DFT results

Formula & Space group & Method & Calculated least direct gap [eV] & Calculated band gap with spin-orbit coupling [eV] \\
\hline
Au2SnF8 & P-1, triclinic & HSE & 3.14 & 3.03 \\